Computed values

## CaNiTeO6 (P312)
r2SCAN+U results
calculated Eg^dir: 1.99 eV

## Mg2Ir5ZnB2 (P4/mbm), (100) surface
DFT-r2SCAN results
surface formation energy: 2.22 J/m²

## Cu2CdSiS4 (Pmn21)
DD-r2SCANH with spin-orbit coupling results
calculated band-gap energy: 2.55 eV
experiment: band gap 2.45 eV (wurtz-stannite, 300 K, indirect)

## PdO2 (Pnnm)
DFT-r2SCAN results
D_calc: 7.33 g/cm³
E_compound − E_competing phases: -19 meV atom⁻¹
cohesion energy: 3.71 eV/atom
experiment: PdO2 (rutile, P42/mnm): density 7.44 g/cm³ (powder, pycnometric)

## Ca4N2S (Pnma), (010) face
HSE06, as a correction to r2SCAN+rVV10 results
HSE06 ionisation potential (IP): 3.16 eV
electron affinity χ calculated with HSE06: 0.15 eV

## C54 TiGe2, (010) face
r2SCAN+rVV10 results
surface formation energy: 1.57 J/m²

## Sr2CaTeO6 (P21/c)
r2SCAN+rVV10 results
net magnetic moment μ: 0.00 μB per atom

## RbCd4As3 (R-3m), (10-14) surface
RPBE results
remark: relaxed again to a volume 9% larger than its try's
hydrogen adsorption energy calculated with the RPBE functional: 0.33 eV
oxygen adsorption energy calculated with the RPBE functional: 0.82 eV
ΔE_H* − ΔE_O* (RPBE): -0.49 eV

## SrSnS3 (Pnma)
an optimally tuned hybrid (PBE-based, with a spin-orbit correction) results
calculated Eg,dir − Eg,fund (OT hybrid functional): 0.30 eV

## HfTaSi (I4/mmm)
r2SCAN+rVV10 results
relative area of the {001} form in the equilibrium morphology: 17.5 %

## Mg3Ir2In2 (P63/mmc)
DFT-r2SCAN results
enthalpy of formation: -0.39 eV/atom

## Ag2In2SeS3 (C2)
DFT-HSE06 results
calculated band-gap energy: 1.35 eV